Calculated properties

α-Al2O3, beryllium substituting for aluminum (Be_Al), charge +2, spin 3/2, about C3 symmetry, nucleus: Al with 6 O at 1.85 to 1.97 Å, 1.92 Å from the atom with the most spin, mean of 3 alike | DD-PBE0 on HSE06 geometries (remark: the isotropic part lacks core polarization) | isotropic ²⁷Al hyperfine coupling a -5.71 MHz | axial ²⁷Al hyperfine coupling b (A∥ = a + 2b) 0.44 MHz
AlN, zinc–lithium defect pair (Zn_Al–Li_Al), charge -1, spin 1, about Cs symmetry, nucleus: Al with 4 N at 1.87 to 1.91 Å, 1.91 Å from the atom with the most spin | HSE06 hybrid DFT (remark: the isotropic part lacks core polarization) | isotropic ²⁷Al hyperfine coupling a -12.2 MHz | axial ²⁷Al hyperfine coupling b (A∥ = a + 2b) 0.66 MHz